crystal  space group  case  theory  remark  ionization energy [eV]  measured
vanadium oxyphosphate  P4/nmm, tetragonal  isolated sheet, 1-layer  optB86b-vdW  -  7.81  -
hexalithium uranate (10-11)  R-3m, rhombohedral  t_film = 5.2 Å  GGA-PBEsol  -  4.70  -
SrBiO2Br (110)  P21/m, monoclinic  t_film = 10.8 Å  r²SCAN  -  6.19  -
ScSeCl  Pmmn, orthorhombic  isolated sheet, 3 ML  rVV10  -  6.15  -
Si5CGe4 (010)  Cm, monoclinic  t_film = 7.5 Å  LDA  -  4.57  -
Cs2Cd2OSe2 (010)  C2/m, monoclinic  t_film = 8.7 Å  GGA-PBEsol  -  4.39  -
SrAuAs (110)  I41md, tetragonal  t_film = 6.2 Å  LDA  -  3.94  -
TiSiC2 (11-20)  P3m1, trigonal  t_film = 9.7 Å  LDA  -  4.50  -
potassium hexafluoronickelate (110)  Fm-3m, cubic  t_film = 11.4 Å  HSE  -  10.12  -
Sn2HfF8  -  neutral vacancy on the F sublattice (V(F)) (site 3 of 3) in a sheet, 33-atom simulation cell  r²SCAN  doubtful  4.50  -
CuInS2  Pna21  (010) surface, 7.7 Å film  LDA  -  5.40  CuInS2 (I-42d): ionisation energy = 5.05 eV
germanium monotelluride  R-3m, rhombohedral  isolated sheet, 2 ML  HSE  -  4.29  -
Tl2Cu2HfSe4 (010)  C2/m, monoclinic  t_film = 7.7 Å  GGA-PBEsol  -  5.05  -
ordered Hg0.25Zn0.75Te (010)  Cm, monoclinic  t_film = 6.5 Å  BEEF-vdW  -  5.39  -
silver aluminum disulfide (100)  Pna21, orthorhombic  t_film = 6.6 Å  optB88-vdW  -  5.81  -
MgBeSe2 (11-20)  P3m1, trigonal  t_film = 5.8 Å  GGA-PBEsol  -  5.87  -
scandium sesquiselenide (010)  Fddd, orthorhombic  t_film = 10.7 Å  GGA-PBEsol  -  5.35  -
Ag2TlAsS4 (010)  I222, orthorhombic  t_film = 13.6 Å  GGA-PBEsol  doubtful: the cells may differ in a second way, such as a distortion that only some of them made, so their differences needn't come from the stated change  5.24  -
RuPS (001)  P21/c, monoclinic  t_film = 10.8 Å  BLYP  -  4.91  -
KNa2VO4 (100)  I-42m, tetragonal  t_film = 8.6 Å  vdW-DF-cx  -  5.86  -
chalcopyrite ZnSiSb2 (110)  -  t_film = 12.8 Å  r²SCAN  -  4.85  -
yttrium(III) iodide  R-3, rhombohedral  isolated sheet, 2 ML  r2SCAN+D3(BJ)  -  6.82  -
Sb2SeTe2  P21/m  sheet, 3 layers  HSE12s  -  5.12  -
Cs2RbMnO4  Imm2  (100) surface, 9.4 Å film  HISS  -  5.24  -